formula; space group; functional; B_0 [GPa]
orthorhombic HfMnP; Pnma; r²SCAN; 177